DFT results

We ran ωB97X-D3(BJ) on the reactant complex of the gas-phase oxidative addition RhCl(PF3)2 + HCl → RhHCl2(PF3)2 (singlet) and found that its distance between the Cl and H atoms whose bond is broken in the reaction is 1.32 angstrom, its Mayer bond order of the Cl–H bond broken in the reaction is 0.85, its Rh-Cl internuclear distance for the bond formed in going from reactants to products is 2.46 angstrom, its Rh-Cl Mayer bond order (bond formed by the reaction) is 0.43, its Rh-H internuclear distance for the bond formed in going from reactants to products is 2.57 angstrom and its Rh-H Mayer bond order (bond formed by the reaction) is 0.00.
When the oxidative addition NiCl$_{2}$(g) + HCl(g) → NiHCl$_{3}$(g) is calculated with ωB97X-D3(BJ) (remark: a species has a lower, rearranged form), the Cl–H distance in the product (broken bond) is 2.16 angstrom, the Cl–H Mayer bond order in the product (broken bond) is 0.12, the r(Ni–Cl) for the bond formed in the product is 2.07 angstrom, the Mayer bond order (MBO) of the newly formed Ni–Cl bond in the product is 1.03, the r(Ni–H) for the bond formed in the product is 1.42 angstrom and the Mayer bond order (MBO) of the newly formed Ni–H bond in the product is 0.78.
When the gas-phase oxidative addition Pt(acac)2 + HCl → PtH(acac)2Cl (acac: acetylacetonate) is calculated with ωB97X-D3(BJ) (remark: a species has a lower, rearranged form), the Cl–H distance in the product (broken bond) is 2.70 angstrom, the Cl–H Mayer bond order in the product (broken bond) is 0.00, the r(Pt–Cl) for the bond formed in the product is 2.27 angstrom, the Mayer bond order (MBO) of the newly formed Pt–Cl bond in the product is 0.88, the r(Pt–H) for the bond formed in the product is 1.53 angstrom and the Mayer bond order (MBO) of the newly formed Pt–H bond in the product is 0.91.
When the transition structure for PtHCl3(CO)2 formation from PtCl2(CO)2 and HCl by gas-phase oxidative addition (on the S = 0 spin surface) is calculated with ωB97X-D3(BJ), the breaking Cl–H bond length is 1.64 angstrom, the Mayer bond order of the breaking Cl–H bond is 0.45, the length of the developing platinum–chlorine bond is 2.48 angstrom, the Mayer bond order (MBO) of the Pt–Cl bond being formed is 0.50, the length of the developing platinum–hydrogen bond is 1.66 angstrom and the Mayer bond order (MBO) of the Pt–H bond being formed is 0.50.
We ran ωB97X-D3(BJ) on the vapor-phase conversion of RhCl(PF3)2 into RhHCl2(PF3)2 via HCl oxidative addition and found that its Cl–H distance in the product (broken bond) is 3.01 angstrom, its Cl–H Mayer bond order in the product (broken bond) is 0.00, its r(Rh–Cl) for the bond formed in the product is 2.31 angstrom, its Mayer bond order (MBO) of the newly formed Rh–Cl bond in the product is 0.81, its r(Rh–H) for the bond formed in the product is 1.50 angstrom and its Mayer bond order (MBO) of the newly formed Rh–H bond in the product is 0.91.
When the gas-phase oxidative addition WCp2 + HCl → WHCp2Cl is calculated with ωB97X-D3(BJ), the Cl–H distance in the product (broken bond) is 2.73 angstrom, the Cl–H Mayer bond order in the product (broken bond) is 0.00, the r(W–Cl) for the bond formed in the product is 2.45 angstrom, the Mayer bond order (MBO) of the newly formed W–Cl bond in the product is 0.83, the r(W–H) for the bond formed in the product is 1.69 angstrom and the Mayer bond order (MBO) of the newly formed W–H bond in the product is 0.88.
We ran ωB97X-D3(BJ) on the gas-phase oxidative addition Ir(acac)(cod) + HCl → IrH(acac)(cod)Cl (acac: acetylacetonate, cod: 1,5-cyclooctadiene) and found that its Cl–H distance in the product (broken bond) is 2.67 angstrom, its Cl–H Mayer bond order in the product (broken bond) is 0.00, its r(Ir–Cl) for the bond formed in the product is 2.35 angstrom, its Mayer bond order (MBO) of the newly formed Ir–Cl bond in the product is 0.82, its r(Ir–H) for the bond formed in the product is 1.56 angstrom and its Mayer bond order (MBO) of the newly formed Ir–H bond in the product is 0.85.
We ran ωB97X-D3(BJ) on the transition state of the gas-phase oxidative addition Ru(Me-amd)2(CO) + HCl → RuH(Me-amd)2Cl(CO) (singlet path, step 1 of 2; Me-amd: N,N'-dimethylacetamidinate) and found that its distance between the Cl and H atoms whose bond is broken in the reaction is 1.30 angstrom, its Mayer bond order of the Cl–H bond broken in the reaction is 0.88, its Ru-Cl internuclear distance for the bond formed in going from reactants to products is 2.61 angstrom, its Ru-Cl Mayer bond order (bond formed by the reaction) is 0.38, its Ru-H internuclear distance for the bond formed in going from reactants to products is 2.32 angstrom and its Ru-H Mayer bond order (bond formed by the reaction) is 0.07.
When the transition state of the gas-phase oxidative addition Rh(acac) + HCl → RhH(acac)Cl (triplet path; acac: acetylacetonate) is calculated with ωB97X-D3(BJ), the breaking Cl–H bond length is 1.57 angstrom, the Mayer bond order of the breaking Cl–H bond is 0.47, the length of the developing rhodium–chlorine bond is 2.35 angstrom, the Mayer bond order (MBO) of the Rh–Cl bond being formed is 0.67, the length of the developing rhodium–hydrogen bond is 1.63 angstrom and the Mayer bond order (MBO) of the Rh–H bond being formed is 0.54.
We ran ωB97X-D3(BJ) on the transition state of the gas-phase oxidative addition Pt(PF3)3 + HCl → PtHCl(PF3)3 (singlet path) and found that its breaking Cl–H bond length is 1.73 angstrom, its Mayer bond order of the breaking Cl–H bond is 0.37, its length of the developing platinum–chlorine bond is 2.52 angstrom, its Mayer bond order (MBO) of the Pt–Cl bond being formed is 0.46, its length of the developing platinum–hydrogen bond is 1.65 angstrom and its Mayer bond order (MBO) of the Pt–H bond being formed is 0.49.
We ran ωB97X-D3(BJ) on the transition structure for IrH(CH$_{2}$CHCH$_{2}$)Cl(CO)$_{3}$ formation from Ir(CH$_{2}$CHCH$_{2}$)(CO)$_{3}$ and HCl by gas-phase oxidative addition (S = 0 pathway) and found that its breaking Cl–H bond length is 1.53 angstrom, its Mayer bond order of the breaking Cl–H bond is 0.54, its length of the developing iridium–chlorine bond is 2.56 angstrom, its Mayer bond order (MBO) of the Ir–Cl bond being formed is 0.39, its length of the developing iridium–hydrogen bond is 1.75 angstrom and its Mayer bond order (MBO) of the Ir–H bond being formed is 0.37.